Cs2SnI6 [Fm-3m], (111) surface, 20.9 Å film by HSE06@PBE → calculated electronic band gap 1.11 eV
(110) nickel dioxide surface [I4/m], 6.7 Å thick layer by DFT (PBEsol) → calculated electronic band gap 0.00 eV
orthorhombic ZnGeN2 [Pna21], (010) surface, 6.5 Å film by DFT (PBE) → conduction band minimum below the vacuum level 4.41 eV
TaSn₂S₅Se, neutral Se vacancy in a sheet, 36-atom supercell, elemental reference states by PET-MAD-S 1.6 (machine-learned potential) → formation enthalpy 1.16 eV
elpasolite Rb2KGaF6 [Fm-3m], Na substituting for K, 1 in 4 by DFT (PBE) → a-axis length 8.885 Å, average distance from the dopant site to its 6 nearest neighbors 2.456 Å, ΔV_atom/V_atom -2.951 %
(112̄0) ordered AlP₀.₂As₀.₆Sb₀.₂ surface [R3m], 8.2 Å thick layer by DFT (PBE) → surface energy γ 0.61 J/m^2
Al₆Te₂SSe₃, As substituting for Se (site 2 of 2) in a sheet, 1/9 substitution by HSEsol (remark: doubtful) → ionization energy 5.93 eV
SnSb₂Se₂Te₂ [R3m], two-dimensional structure, 1L by LAK → calculated direct band gap 0.591 eV